First-principles data

| crystal | space group | system | theory | IP [eV] |
|---|---|---|---|---|
| LiH2N | - | nanosheet | MS2 | 4.6 |
| orthorhombic GaSF | #58 | nanosheet, 3 layers thick | PBEsol+D3 | 8.5 |